Q: What does DFT-HSE06 give for the (100) surface of SrAg2Al2 in I4/mmm (4.3 Å film)?
A: The work function φ is 3.28 eV.

Task: estimate the DFT-r2SCAN result for orthorhombic Mg1 O5 Si2(001) surface in Cmcm (14.4 Å film).
Answer: valence band maximum below the vacuum level 7.60 eV

Task: estimate the PBEsol+SOC result for the point defect Co$_{Fe}$ (site 2 of 2) in tetragonal Al4 Fe8 U1 in I4/mmm (6.25% Co) (remark: doubtful).
Answer: density of electronic states g(E) within roughly 0.4 eV on either side of the Fermi level 1.115 states/eV per atom, largest atomic spin magnetic moment 1.754 Bohr magnetons and highest atom-resolved orbital moment m$_{L}$ in absolute value 0.968 Bohr magnetons

Q: What does WC give for hexagonal Cu3 Ga2 Mg1 in P6$_{3}$/mmc?
A: The density of electronic states g(E) within roughly 0.4 eV on either side of the Fermi level is 0.277 states/eV per atom.

Task: estimate the r2SCAN+D3(BJ) result for a free-standing 2D crystal of monoclinic Cl1 Cu1 Se2 in P2$_{1}$/c (3 layers).
Answer: valence band maximum below the vacuum level 5.70 eV

Task: estimate the DFT (LDA) result for orthorhombic niobium-germanium (Nb$_{3}$Ge) in Cmcm (remark: doubtful: it includes the strain energy of another functional's geometry).
Answer: heat of formation -0.27 eV/atom

Q: What does BEEF-vdW give for the point defect Ag$_{Al}$ in delafossite copper(I) aluminate in R-3m (1 in 16)?
A: The calculated largest energy gap near the Fermi level is 1.662 eV and the calculated electronic gap between occupied and empty levels is 0.247 eV.

Task: estimate the DFT-r2SCAN result for the (001) surface plane of tetragonal LAH (LiAlH$_{4}$) in I4$_{1}$/a (7.8 Å film).
Answer: valence band maximum below the vacuum level 6.91 eV